{"compound": "Co2Al3", "space_group": "P-3m1", "method": "optB88-vdW", "elastic stiffness coefficient c33 [GPa]": 288.9, "elastic stiffness coefficient c44 [GPa]": 74.25, "polycrystalline Poisson's ratio ν (Hill average)": 0.267, "longitudinal sound speed in the polycrystalline material [km s⁻¹]": 7.080, "isotropic aggregate VS [km s⁻¹]": 3.994, "elastic Debye temperature θD [K]": 554.3}